Within AM05, φ-In2Ag is found to have a ΔEf of -0.03 eV atom⁻¹.
intermetallic ZnPbBi2 in No. 123 was studied in HSE (remark: doubtful: it includes the strain energy of another functional's geometry), where its ΔEf equals 0.16 eV atom⁻¹.
tetragonal dimolybdenum boride was studied in GGA-PBEsol, where its ΔEf equals -0.36 eV atom⁻¹. As measured, it has a formation enthalpy of -106.8 kJ/mol (tetragonal).
Within LDA, intermetallic Ti4IrCu in No. 123 (remark: doubtful: it includes the strain energy of another functional's geometry) is found to have a ΔEf of -0.38 eV atom⁻¹.
Within r²SCAN, In2AsP in No. 8 is found to have a ΔEf of -0.37 eV atom⁻¹.
Cs2LaScCd2S6 in C2/m (1 + 1 superlattice) was studied in AM05 (remark: doubtful: it includes the strain energy of another functional's geometry), where its ΔEf equals -1.51 eV atom⁻¹.
Sn4SPoTe2 in Fmm2 was studied in r²SCAN, where its ΔEf equals -0.24 eV atom⁻¹.
Within AM05, the scandium hafnium zirconium nitride Sc2HfZrN4 in No. 123 ((1+1) SL) (remark: doubtful: it includes the strain energy of another functional's geometry) is found to have a ΔEf of -1.97 eV atom⁻¹.